AlB4N3As2 (Cm), at 1 GPa; optB88-vdW; theoretical band gap 0.52 eV
SnSi4C5 (P3m1); SevenNet-l3i5 (machine-learned potential); shear modulus (Hill average) 110.1 GPa; Young's modulus (Hill average) 280.0 GPa; elastic constant C11 373.4 GPa; elastic constant C12 151.1 GPa; elastic constant C13 93.00 GPa; elastic constant C33 414.0 GPa
Al5B2P7 (R3m); PET-OMAD-S (machine-learned potential); formation energy -0.31 eV per atom
NiAs-type CrTe (P63/mmc); DFT-r2SCAN (remark: doubtful); mean Fermi velocity 4.056 10⁵ m/s
GeS (R3m); DFT-PBEsol; theoretical band gap 0.26 eV; vs experimental value: GeS (phase not stated): band gap 1.65 eV (indirect, bulk)
Li2NaPb (Fm-3m); DFT-PBEsol (remark: without LO-TO splitting); highest zone-center phonon 279 cm⁻¹
Ti2VPt (Fm-3m); PET-OMat-S (machine-learned potential); volume 15.2 Å³ per atom
PdAu (P4/nmm); DFT-r2SCAN; volume 16.3 Å³ per atom